With OFR2, we obtain for NNbO₃Zr (100) [P2₁] (14.9 Å slab) a CBM depth below vacuum of 4.1 eV.